PBE gives monoclinic Cd3 Ga1 In1 O8 Sn1 (space group Cm, No. 8) (remark: doubtful: it includes the strain energy of another functional's geometry) a ΔE_mix vs. Cm Cd₃Ga₂SnO₈ and Cm Cd₃In₂SnO₈ of -10.55 meV per atom.